Computed values

r²SCAN run on CaMg5GaSn (space group C2/c) finished: mean distance between the tin site and the 9 closest atoms = 3.017 angstrom